First-principles data

formula, system, theory, remark, result
α-cristobalite SiO2(101) with a surface NH2 density of 4.9 nm⁻², "MoCl5 adsorbed, slab cell with a surface area of 1.63 nm²", transition-state theory on rev-vdW-DF2//r2SCAN+rVV10, "not checked against measurements; the slab has a lower form; the surface is metastable, as it has a lower form", Arrhenius activation energy for molecular desorption (250 °C) 1.31 eV; log10 of the rate coefficient for molecular desorption in s⁻¹ at 150 °C 2.6; log10 of the rate coefficient for molecular desorption in s⁻¹ at 250 °C 5.6; log10 of the rate coefficient for molecular desorption in s⁻¹ at 350 °C 7.6; log10 of the rate coefficient for molecular desorption in s⁻¹ at 450 °C 9.0
pristine Ru(0001), "tetrakis(tert-butoxo)hafnium adsorbed on a full inhibitor layer of acetylacetone (enol) (bound by Hacac → C5H7O2* + ½ H2; 2.5 per nm²), slab cell with a surface area of 1.57 nm²", transition-state theory on r2SCAN+rVV10, not checked against measurements; with estimated vibrations, Arrhenius activation energy for molecular desorption (250 °C) 1.09 eV; log10(ν_des / s⁻¹) for desorption of the intact molecule at 250 °C 20.8; log10 of the rate coefficient for molecular desorption in s⁻¹ at 150 °C 7.8; log10 of the rate coefficient for molecular desorption in s⁻¹ at 250 °C 10.3; log10 of the rate coefficient for molecular desorption in s⁻¹ at 350 °C 12.0
pristine Mo(110), "Mo(CO)6 adsorbed on a full inhibitor layer of CF3COOH (bound by CF3COOH → C2OF3* + O* + ½ H2; 3.9 per nm²), slab cell with a surface area of 1.54 nm²", transition-state theory on rev-vdW-DF2//r2SCAN+rVV10, not checked against measurements; with estimated vibrations, Arrhenius activation energy for molecular desorption (250 °C) 0.36 eV; log10 of the rate coefficient for molecular desorption in s⁻¹ at 150 °C 12.1; log10 of the rate coefficient for molecular desorption in s⁻¹ at 250 °C 13.0
bare Cu(111), "H2O adsorbed on a full inhibitor layer of acetylacetone (enol) (bound by Hacac → C5H7O2* + ½ H2; 2.7 per nm²), 1.48 nm² cell", transition-state theory on optB88-vdW//r2SCAN+rVV10, r2SCAN+rVV10 missed its lab check on layers' densities and losses; includes a rearrangement of the surface, Arrhenius activation energy for molecular desorption (250 °C) 0.63 eV; log10 of the rate coefficient for molecular desorption in s⁻¹ at 150 °C 9.5; log10 of the rate coefficient for molecular desorption in s⁻¹ at 250 °C 10.9; log10 of the rate coefficient for molecular desorption in s⁻¹ at 350 °C 11.9; log10 of the rate coefficient for molecular desorption in s⁻¹ at 450 °C 12.6